HSE06@PBE predicts that the (0001) surface of corundum-type In2O3 [R-3c] (14.6 Å film) has an E_vac − E_CBM of 4.95 eV. In experiments on In2O3 (Ia-3), the electron affinity is 4.5 eV. PBE predicts that the orthorhombic Ta2Mo3(010) surface [Fmmm, #69] (film thickness 6.9 Å) has an average nearest-neighbor distance ⟨dNN⟩ of 2.720 Å, a separation of the film's two opposite outermost atomic planes of 4.677 Å and a min. internuclear distance of 2.672 Å. PBEsol predicts that a Sb_Te center (site 3 of 3) in monoclinic Mg2Zn2SeTe3 [Pm, #6] (+2% biaxial strain in the (001) plane ({0001} of the parent hexagonal lattice), 1 in 12 substituted) (remark: doubtful) has a total spin moment per cell of 0.232 μ_B and a largest on-site spin moment of 0.048 μ_B. PBE predicts that orthorhombic RhGe has an average DOS within approximately ±0.2 eV of the Fermi level of 0.469 states/eV per atom. LDA gives a (100) slab of HfO2 (approx. thickness 12 Å, Se instead of the outermost O) a VBM depth below vacuum of 5.48 eV. PBEsol predicts that the trigonal PdInSn2(11-20) surface [P-3m1, #164] (film thickness 6.7 Å) has a vacuum work function of 4.37 eV. LDA gives a neutral V_Se center (site 2 of 2) in monoclinic Ge4SSe2Te [Pm, #6] (32-atom simulation cell, with respect to the elemental phases) (remark: doubtful: it includes the strain energy of another functional's geometry) a formation energy of 2.44 eV. PBE gives a neutral Li-on-Pt antisite in Li2PtSb [F-43m] (32-atom cell) a mean outward displacement of first-shell atoms from the defect site of 0.044 Å and a maximum host-atom displacement of 0.076 Å. r2SCAN+rVV10 predicts that rhombohedral GeBi2Te4 [R3m, #160] has a computed smallest direct gap of 0.431 eV. In the lab, GeBi2Te4 (R-3m) shows a band gap of 0.23 eV. r²SCAN predicts that trigonal CoAgCu2 [P3m1, #156] has an average DOS within approximately ±0.4 eV of the Fermi level of 0.460 states/eV per atom, a spin polarization near EF of -39.56 % and a largest on-site spin moment of 2.063 μ_B. LDA predicts that the (11-20) surface of Bh CoPt [P-6m2] (9.4 Å film) has a net spin moment of 1.10 Bohr magnetons per atom. PBEsol gives a Fe_Ta center in a sheet of TaS2 (1-in-12 replacement) (remark: doubtful) an average DOS within approximately ±0.4 eV of the Fermi level of 0.326 states/eV per atom. SevenNet-l3i5 (machine-learned potential) predicts that orthorhombic Sr2CuNi3As4 [C222, #21] has a highest Γ-point phonon frequency of the simulation cell of 191.4 cm-1 and a formation energy referenced to the I4/mmm phases of SrNi2As2 and SrCu2As2 of 6.172 meV/atom. PBEsol gives the tetragonal LaMnAs(100) surface [P4/nmm, #129] (film thickness 4.0 Å) an average nearest-neighbor distance ⟨dNN⟩ of 2.412 Å, a separation of the film's two opposite outermost atomic planes of 2.234 Å and a min. internuclear distance of 2.316 Å. LDA predicts that a neutral Ag interstitial in ScAgGe [P31m] (27-atom cell, from the pure elements) (remark: doubtful: it includes the strain energy of another functional's geometry) has a formation energy of 2.59 eV. PBE0@PBE predicts that a 2D slab of β-GaS (4-layer stack) has a computed smallest direct gap of 3.464 eV. As measured, bulk GaS (hexagonal, P63/mmc) has a smallest direct gap of 3.05 eV.